| Crystal | Space group | Case | Theory | Result |
|---|---|---|---|---|
| calcium yttrium telluride CaY2Te3 | P-3m1 | - | rMS-RPBEl | D(E) averaged from about 0.2 eV below to about 0.2 eV above EF 0.362 states/eV per atom |
| intermetallic ScZrRu2 | Fm-3m | - | AM05 | D(E) averaged from about 0.2 eV below to about 0.2 eV above EF 0.420 states/eV per atom; ⟨vF⟩ 6.690 10⁵ m/s |
| ZnPd5Al4 | P4/mmm | - | DFT-PBEsol | D(E) averaged from about 0.2 eV below to about 0.2 eV above EF 0.330 states/eV per atom |
| La2PdAgGe2 | P-6m2 | - | MS-B86bl | D(E) averaged from about 0.2 eV below to about 0.2 eV above EF 0.591 states/eV per atom |
| intermetallic Zr5Cr | P4/mmm | - | DFT-PBEsol | D(E) averaged from about 0.2 eV below to about 0.2 eV above EF 1.385 states/eV per atom; spin polarisation in the vicinity of the Fermi level -14.77 %; VRH shear modulus G 31.88 GPa; VRH Young's modulus 86.78 GPa; single-crystal elastic constant C11 167.0 GPa; single-crystal elastic constant C12 71.37 GPa |
| ordered Ta0.5Nb1.5Ni | Amm2 | -2.4% biaxial strain in the (100) plane, other dimensions held | DFT-PBEsol | D(E) averaged from about 0.2 eV below to about 0.2 eV above EF 0.761 states/eV per atom; strain energy Es 24.68 meV atom⁻¹; mean biaxial stress (tension positive) -11.54 GPa |
| AlAsGa3N3 | Pm | +2.4% biaxial strain in the (001) plane, other dimensions held | mBEEF | D(E) averaged from about 0.2 eV below to about 0.2 eV above EF 0.038 states/eV per atom |
| MoRhNi | P63/mmc | on the lattice of TaRhNi | LDA+SOC | D(E) averaged from about 0.2 eV below to about 0.2 eV above EF 1.829 states/eV per atom; largest atomic spin magnetic moment 0.038 μB |
| CuTe | P42/mnm | - | DFT (LDA) | D(E) averaged from about 0.2 eV below to about 0.2 eV above EF 0.838 states/eV per atom |
| cadmium tin sulfide CdSnS2 | Amm2 | - | DFT (LDA) | D(E) averaged from about 0.2 eV below to about 0.2 eV above EF 0.261 states/eV per atom; ⟨vF⟩ 4.883 10⁵ m/s |
| tantalum tungsten molybdenum phosphide TaW2MoP4 | P3m1 | - | DFT (LDA) | D(E) averaged from about 0.2 eV below to about 0.2 eV above EF 0.418 states/eV per atom |
| CuInSn | P21/m | - | vdW-DF3-opt2 | D(E) averaged from about 0.2 eV below to about 0.2 eV above EF 0.311 states/eV per atom |
| HfV3C4 | Pm-3m | - | DFT-r2SCAN | D(E) averaged from about 0.2 eV below to about 0.2 eV above EF 0.533 states/eV per atom; VRH shear modulus G 203.9 GPa; VRH Young's modulus 494.7 GPa; single-crystal elastic constant C11 593.9 GPa; single-crystal elastic constant C12 134.3 GPa; single-crystal elastic constant C44 188.2 GPa |
| Ta3Pt | Pm-3n | - | DFT (LDA) | D(E) averaged from about 0.2 eV below to about 0.2 eV above EF 1.208 states/eV per atom |
| strontium lanthanum palladium antimonide SrLaPd2Sb2 | P-3m1 | - | vdW-DF | D(E) averaged from about 0.2 eV below to about 0.2 eV above EF 0.492 states/eV per atom; VRH shear modulus G 21.06 GPa; VRH Young's modulus 56.42 GPa; single-crystal elastic constant C11 109.0 GPa; single-crystal elastic constant C12 77.49 GPa; single-crystal elastic constant C13 31.23 GPa |
| Hf4CoAg | P4/mmm | - | DFT-r2SCAN | D(E) averaged from about 0.2 eV below to about 0.2 eV above EF 0.587 states/eV per atom; spin polarisation in the vicinity of the Fermi level -3.42 %; largest atomic spin magnetic moment 1.404 μB |